Computed values

1. the aqueous cleavage of the Ge-Ge bond of Ge(GeH3)(OH)2-GeH3 (a cluster model of germanium) by HF, 4 further explicit waters, etchant at 1 mol/L, an alternative to the lowest path found, associative path: ωB97M-V/SMD//B3LYP-D4 (remark: this method missed its lab check; the vibrations don't confirm a saddle; ωB97M-V's barriers for Ge and SiGe are far above those from measured etch rates) Δ‡G at 25 °C (greatest increase from the reactants or any preceding local minimum) 134.7 kJ mol⁻¹
2. the aqueous cleavage of the Mo-O bond of MoO2(OH)-OMoO2OH (a cluster model of MoO3) by HO2⁻ (keeping its O-O bond), 3 further explicit waters, etchant at 1 mol/L, a path on which the metal first binds the new group: r2SCAN-D4/SMD//B3LYP-D4 (remark: this method missed its lab check; the metal has fewer neighbors than in many solids, so may react far more easily than its film; the metal may hold too few waters; ωB97M-V's barriers on metals are below measured ones; forms with a further bridge, which can be much lower, were left out) Δ‡G at 25 °C (greatest increase from the reactants or any preceding local minimum) 62.7 kJ mol⁻¹, log₁₀(k_TST/s⁻¹) per bond (25 °C, [etchant] = 1 M) 1.8
3. splitting of the silicon model compound SiH(SiH₃)F-SiH₃ at the Si-Si bond by the NH₂O⁻ anion in water, plus 3 explicit H2O, etchant conc. 1 M, proceeding associatively on a path other than the lowest found: r2SCAN-D4/SMD//B3LYP-D4 (remark: this method missed its lab check; rough, as a constrained structure stands in for a saddle) Δ‡G at 25 °C (greatest increase from the reactants or any preceding local minimum) 55.4 kJ mol⁻¹
4. the aqueous cleavage of the Si-N bond of Si(NH2)2(OH)-NHSiH3 (a cluster model of silicon nitride) by HF2⁻, no further explicit waters, etchant at 1 mol/L, associative path: ωB97M-V/C-PCM//B3LYP-D4 (remark: this method missed its lab check; probably overstates the barrier, as another protonated group would leave first; with so few waters the barrier may be far off; ωB97M-V's Si-N barriers are far below those from measured etch rates) Δ‡G at 25 °C (greatest increase from the reactants or any preceding local minimum) 66.4 kJ mol⁻¹, log₁₀(k_TST/s⁻¹) per bond (25 °C, [etchant] = 1 M) 1.2
5. oxidation of SiH₃-H at its Si-H bond by H₂O₂ with F⁻ ions in aqueous solution, stepwise oxidation by 1 molar preassociated etchant with 3 added explicit waters: r2SCAN-D4/SMD//B3LYP-D4 (remark: this method missed its lab check) Δ‡G at 25 °C (greatest increase from the reactants or any preceding local minimum) 77.2 kJ mol⁻¹, common logarithm of the transition-state theory (TST) rate per bond per second with 1 molar pre-associated etchant at 25 °C -0.7
6. silicon–carbon bond scission by the NH₂O⁻ ion in water for SiC or SiCO modeled as the cluster SiF₃-CH₂SiH₃, with 3 extra explicit water molecules and 1 M etchant, via an associative route: ωB97M-V/C-PCM//B3LYP-D4 (remark: this method missed its lab check) ΔG‡ at 25 °C (maximum rise in G from the reactants or any prior on- or off-path minimum) 140.4 kJ mol⁻¹, log₁₀(k_TST/s⁻¹) per bond (25 °C, [etchant] = 1 M) -11.8
7. aqueous silicon–hydrogen bond oxidation in the Si(SiH₃)₃–H cluster model of Si with H₂O₂ as the oxidizer, 4 additional H2O treated explicitly, etchant at 1 mol dm⁻³, oxidation in one elementary step as an alternative to the lowest route found: LC-ωPBE-D3(BJ)/SMD//B3LYP-D4 (remark: this method missed its lab check) Δ‡G at 25 °C (greatest increase from the reactants or any preceding local minimum) 164.6 kJ mol⁻¹
8. aqueous cleavage of the Hf-O bond of Hf(OH)3-OTi(OH)3 (a cluster model of doped or mixed HfO2) by F⁻, microsolvated by 3 extra waters, 1 mol/L etchant, metal binds the entering ligand first: PBE0-D3(BJ)/SMD//B3LYP-D4 (remark: this method missed its lab check; the metal has fewer neighbors than in many solids, so may react far more easily than its film; the metal may hold too few waters; ωB97M-V's barriers on metals are below measured ones; forms with a further bridge, which can be much lower, were left out) Δ‡G at 25 °C (greatest increase from the reactants or any preceding local minimum) 63.6 kJ mol⁻¹, log₁₀(k_TST/s⁻¹) per bond (25 °C, [etchant] = 1 M) 1.7
9. aqueous cleavage of the Si-O bond of Si(OH)-O at a corner of the cube Si8O12, whose other corners bear H (a cluster model of SiO2) by HF2⁻, with 3 extra explicit water molecules and 1 M etchant, via an associative route: r2SCAN-D4/SMD//B3LYP-D4 (remark: this method missed its lab check) Δ‡G at 25 °C (greatest increase from the reactants or any preceding local minimum) 47.6 kJ mol⁻¹, log₁₀(k_TST/s⁻¹) per bond (25 °C, [etchant] = 1 M) 4.4
10. hydrolytic cleavage of the silicon–oxygen bond of the low-k organosilicate model compound Si(CH₃)₂(OH)-OH by H₃O⁺ in aqueous acid, with 3 extra explicit water molecules and 1 M etchant, via an associative route: LC-ωPBE-D3(BJ)/SMD//B3LYP-D4 (remark: this method missed its lab check; probably too high, as the hydronium must stay beside the bond) Δ‡G at 25 °C (greatest increase from the reactants or any preceding local minimum) 80.4 kJ mol⁻¹, log₁₀(k_TST/s⁻¹) per bond (25 °C, [etchant] = 1 M) -1.3
11. oxidation of Si(OH)₃-H at its Si-H bond by H₂O₂ with F⁻ ions in aqueous solution, 3 additional explicit solvent waters, etchant standard state 1 mol/L, etchant pieces together from the start, non-lowest alternative, multistep oxidation: r2SCAN-D4/SMD//B3LYP-D4 (remark: this method missed its lab check) Δ‡G at 25 °C (greatest increase from the reactants or any preceding local minimum) 68.1 kJ mol⁻¹
12. the aqueous cleavage of the Si-O bond of Si(OH)2-O in the ring Si(OH)2O(SiH2O)4 (a cluster model of SiO2) by H2PO4⁻, 3 further explicit waters, etchant at 1 mol/L, associative path: LC-ωPBE-D3(BJ)/SMD//B3LYP-D4 (remark: this method missed its lab check) Δ‡G at 25 °C (greatest increase from the reactants or any preceding local minimum) 44.0 kJ mol⁻¹, log₁₀(k_TST/s⁻¹) per bond (25 °C, [etchant] = 1 M) 5.1
13. the aqueous cleavage of the Si-N bond of Si(OH)3-NHSi(OH)3 (a cluster model of silicon nitride) by F⁻ with NH4⁺, 3 further explicit waters, etchant at 1 mol/L, its parts already together, associative path: LC-ωPBE-D3(BJ)/SMD//B3LYP-D4 (remark: this method missed its lab check; ωB97M-V's Si-N barriers are far below those from measured etch rates) Δ‡G at 25 °C (greatest increase from the reactants or any preceding local minimum) 39.0 kJ mol⁻¹, common logarithm of the transition-state theory (TST) rate per bond per second with 1 molar pre-associated etchant at 25 °C 6.0
14. silicon nitride wet-etch step in which two HF molecules cleave the Si-N bond of the model cluster Si(NH₂)F₂-N(SiH₃)₂ in water, 3 extra explicit H2O, [preassociated etchant] = 1 M, associative mechanism: ωB97M-V/SMD//B3LYP-D4 (remark: this method missed its lab check; rough, as its top isn't a saddle; ωB97M-V's Si-N barriers are far below those from measured etch rates) Δ‡G at 25 °C (greatest increase from the reactants or any preceding local minimum) 39.3 kJ mol⁻¹, common logarithm of the transition-state theory (TST) rate per bond per second with 1 molar pre-associated etchant at 25 °C 5.9
15. cleavage of the Si–N bond of the silicon nitride cluster model Si(NH₂)₂(OH)-NHSiH₃ by HF in aqueous solution, no additional explicit waters, 1 M etchant, associative alternative to the lowest path found: DLPNO-CCSD(T)/CBS//B3LYP-D4 plus ωB97M-V/SMD solvation (remark: this method missed its lab check; ωB97M-V's Si-N barriers are far below those from measured etch rates) Δ‡G at 25 °C (greatest increase from the reactants or any preceding local minimum) 129.0 kJ mol⁻¹
16. the aqueous cleavage of the Ti-N bond of TiF3-NHTi(OH)3 (a cluster model of the oxidised surface of a nitride of Ti) by HF, 3 further explicit waters, etchant at 1 mol/L, a path on which the metal first binds the new group: PBE0-D3(BJ)/SMD//B3LYP-D4 (remark: this method missed its lab check; the metal has fewer neighbors than in many solids, so may react far more easily than its film; the metal may hold too few waters; ωB97M-V's barriers on metals are below measured ones; forms with a further bridge, which can be much lower, were left out) Δ‡G at 25 °C (greatest increase from the reactants or any preceding local minimum) 38.3 kJ mol⁻¹, log₁₀(k_TST/s⁻¹) per bond (25 °C, [etchant] = 1 M) 6.1
17. HF₂⁻ attack on a TaO(OH)₂-OTaO(OH)₂ cluster representing Ta₂O₅ with Ta–O bond rupture in aqueous medium, microsolvated by 3 extra waters, 1 mol/L etchant, metal binds the entering ligand first: r2SCAN-D4/SMD//B3LYP-D4 (remark: this method missed its lab check; the metal has fewer neighbors than in many solids, so may react far more easily than its film; the metal may hold too few waters; ωB97M-V's barriers on metals are below measured ones; forms with a further bridge, which can be much lower, were left out) Δ‡G at 25 °C (greatest increase from the reactants or any preceding local minimum) 60.8 kJ mol⁻¹, log₁₀(k_TST/s⁻¹) per bond (25 °C, [etchant] = 1 M) 2.1
18. the aqueous cleavage of the Si-O bond of Si(OH)2F-OSi(OH)3 (a cluster model of SiO2) by acid hydrolysis with H3O⁺, no further explicit waters, etchant at 1 mol/L, associative path: PBE0-D3(BJ)/SMD//B3LYP-D4 (remark: this method missed its lab check; with so few waters the barrier may be far off) Δ‡G at 25 °C (greatest increase from the reactants or any preceding local minimum) 103.8 kJ mol⁻¹, log₁₀(k_TST/s⁻¹) per bond (25 °C, [etchant] = 1 M) -5.4
19. the aqueous cleavage of the Ga-Sb bond of GaCl2(H2O)-SbH2 (a cluster model of GaSb) by HCl, 3 further explicit waters, etchant at 1 mol/L, its parts already together, a second alternative to the lowest path found, a path on which the metal first binds the new group: ωB97M-V/C-PCM//B3LYP-D4 (remark: this method missed its lab check; the vibrations don't confirm a saddle; the metal has fewer neighbors than in many solids, so may react far more easily than its film; the metal may hold too few waters; ωB97M-V's barriers on metals are below measured ones) Δ‡G at 25 °C (greatest increase from the reactants or any preceding local minimum) 84.3 kJ mol⁻¹
20. NH₂O⁻ attack on a Si(GeH₃)₃-GeH₃ cluster representing SiGe with Si–Ge bond rupture in aqueous medium, with 3 extra explicit water molecules and 1 M etchant, via an associative route: PBE0-D3(BJ)/SMD//B3LYP-D4 (remark: this method missed its lab check; ωB97M-V's barriers for Ge and SiGe are far above those from measured etch rates) Δ‡G at 25 °C (greatest increase from the reactants or any preceding local minimum) 82.6 kJ mol⁻¹, log₁₀(k_TST/s⁻¹) per bond (25 °C, [etchant] = 1 M) -1.7
21. the aqueous cleavage of the Ge-H bond of GeH3-H by water (helped by H3PO4), 3 further explicit waters, etchant at 1 mol/L, direct path with no adduct: ωB97M-V/C-PCM//B3LYP-D4 (remark: this method missed its lab check; ωB97M-V's barriers for Ge and SiGe are far above those from measured etch rates) Δ‡G at 25 °C (greatest increase from the reactants or any preceding local minimum) 185.7 kJ mol⁻¹, log₁₀(k_TST/s⁻¹) per bond (25 °C, [etchant] = 1 M) -19.7
22. Si-H bond of Si(OH)₃-H cleaved by HF with H₃O⁺ in water, 3 extra explicit H2O, [preassociated etchant] = 1 M, associative mechanism: DLPNO-CCSD(T)/CBS//B3LYP-D4 plus ωB97M-V/SMD solvation (remark: this method missed its lab check) Δ‡G at 25 °C (greatest increase from the reactants or any preceding local minimum) 77.3 kJ mol⁻¹, common logarithm of the transition-state theory (TST) rate per bond per second with 1 molar pre-associated etchant at 25 °C -0.8
23. In-N bond breaking by H2O in the water-solvated In(OH)F(H₂O)-NHIn(OH)₂(H₂O) cluster model of InN, 3 extra explicit H2O, pure water, hydrolysis reaction: ωB97M-V/SMD//B3LYP-D4 (remark: this method missed its lab check; the metal has fewer neighbors than in many solids, so may react far more easily than its film; the metal may hold too few waters; ωB97M-V's barriers on metals are below measured ones; forms with a further bridge, which can be much lower, were left out) Δ‡G at 25 °C (greatest increase from the reactants or any preceding local minimum) 63.7 kJ mol⁻¹, per-bond log10 TST rate (rate in s⁻¹) in water alone at T = 25 °C 1.6
24. the aqueous cleavage of the W-O bond of WO2(OH)-OWO2OH (a cluster model of WO3) by HF, 3 further explicit waters, etchant at 1 mol/L, a path on which the metal first binds the new group: r2SCAN-D4/SMD//B3LYP-D4 (remark: this method missed its lab check; the metal has fewer neighbors than in many solids, so may react far more easily than its film; the metal may hold too few waters; ωB97M-V's barriers on metals are below measured ones; forms with a further bridge, which can be much lower, were left out) Δ‡G at 25 °C (greatest increase from the reactants or any preceding local minimum) 45.3 kJ mol⁻¹, log₁₀(k_TST/s⁻¹) per bond (25 °C, [etchant] = 1 M) 4.9